Computed values

compound & case & functional & remark & result \\
\hline
fluorinated monoclinic HfO2(-111), with 18.3 F per nm², after adding 6.1 HF per nm² & one impact of a neutral 25 eV Ar atom, incidence ⊥ surface, H 1.12 Å off the incident axis at depth 2.2 Å, O 0.58 Å off it at depth 2.9 Å, slab T = 0 K, depth from the top host atom (+ below, − above) & r2SCAN molecular dynamics & the total energy wasn't well conserved; one trajectory, not a mean & kinetic energy of the projectile at t = 36.7 fs 24.04 eV; kinetic energy of the projectile at t = 42.7 fs 20.20 eV; kinetic energy of the projectile at t = 48.3 fs 11.90 eV; kinetic energy of the projectile at t = 81.4 fs 3.75 eV; kinetic energy of the projectile at t = 158.7 fs 1.09 eV; kinetic energy of the projectile at t = 224.4 fs 1.75 eV \\
H-terminated Si(111) with 7.8 H per nm² replaced by Cl & one impact of a neutral 25 eV Ar atom, perpendicular incidence, path 1.72 Å from Cl lying 2.1 Å above the top and 1.72 Å from Si lying at the top itself, slab temperature 0 K, depths referenced to the highest host atom, positive downward & r2SCAN molecular dynamics & one trajectory, not a mean & kinetic energy of the projectile at t = 1.2 fs 25.02 eV; kinetic energy of the projectile at t = 7.1 fs 24.96 eV; kinetic energy of the projectile at t = 13 fs 24.38 eV; kinetic energy of the projectile at t = 19.1 fs 21.99 eV; kinetic energy of the projectile at t = 24.3 fs 18.63 eV; kinetic energy of the projectile at t = 25.7 fs 17.85 eV \\